* bond scission of adsorbed CH$_{3}$NH$_{2}$ that gives CH$_{3}$NH* and H* on ruthenium (10$\bar{1}$5): rev-vdW-DF2 N-H distance in the transition state (breaking bond) 1.43 Å, magnitude of the transition state's imaginary frequency (rigid slab) 1159 cm-1, net Bader charge on the adsorbate in the transition state -0.11 e, zero-point correction to the forward barrier -0.18 eV
* the gas-phase dissociative ionization e⁻ + Mo(C6H6)(CO) → Mo(C6H6)⁺ + CO + 2 e⁻: PBE0-D3(BJ)//ωB97X-D3(BJ) (remark: not checked against measurements) thermochemical threshold energy at 0 K 7.99 eV